B3PN2 [No. 63] | r2SCAN+rVV10 (remark: doubtful: the cell and its end members may not have kept one structure) | excess enthalpy over a mechanical mixture of P63/mmc BN and P63/mmc BP 280.5 meV atom⁻¹
B6P5N [No. 189] | RPA@r2SCAN (remark: doubtful: the cell and its end members may not have kept one structure) | excess enthalpy over a mechanical mixture of P63/mmc BN and P63/mmc BP 174.1 meV atom⁻¹